First-principles data

Crystal & System & Method & Remark & Transition level above valence band of amorphous InGaZnO4 (+5/-1) [eV] \\
\hline
N-on-O substitutional defect near the amorphous SiO2/amorphous InGaZnO4 heterointerface & 3.0 Å into the amorphous InGaZnO4 from interface 1 & HSE & one site in one model; the glass itself may hold the carrier; includes a wider rearrangement of the stack; an unsure charge correction; this method missed its lab check & 2.33 \\